Computed values

Within DFT (r2SCAN), an orthorhombic perovskite SrRhO3(111) slab is found to have a surface formation energy of 1.34 J m⁻².
a Ti2Fe4AlSb(112) slab (space group P4/mmm) (spin-restricted) was studied in DFT (r2SCAN), where its surface formation energy equals 2.61 J m⁻².
a Li5Ag5Sc6In4O20(111) slab (space group C2/m) was studied in DFT (r2SCAN) (remark: may be polar), where its surface formation energy equals 1.14 J m⁻².
The (01-15) surface of La2CoAlO6 (space group R-3) (no spin) was studied in DFT (r2SCAN) (remark: may be polar), where its surface formation energy equals 1.76 J m⁻².
an Ir2CuB(20-21) slab (space group P6_3/mmc) was studied in DFT (r2SCAN) (remark: perhaps lowered by a distortion), where its surface formation energy equals 2.12 J m⁻².
The (010) surface of ZnSc4Hf(AsO4)6 (space group Imm2) was studied in DFT (r2SCAN), where its surface formation energy equals 0.70 J m⁻².
a Cu3VSe2S2(110) slab (space group Cmm2) was studied in DFT (r2SCAN), where its surface formation energy equals 0.53 J m⁻².
a CaGeO3 perovskite(210) slab (space group Pnma) was studied in DFT (r2SCAN), where its surface formation energy equals 1.28 J m⁻².
Within r²SCAN+rVV10, a NbOBr3(110) slab (space group P-42_1m) is found to have a surface formation energy of 0.12 J m⁻².
an epsilon-NiIn(30-31) slab (space group P6/mmm) (spin-restricted) was studied in DFT (r2SCAN), where its surface formation energy equals 1.36 J m⁻².
Within r²SCAN+U+rVV10, a CuSeO4(001) slab (space group P-1) is found to have a surface formation energy of 0.25 J m⁻².
a Ca2ZrO4(010) slab (space group Pmc2_1) was studied in DFT (r2SCAN), where its surface formation energy equals 1.14 J m⁻².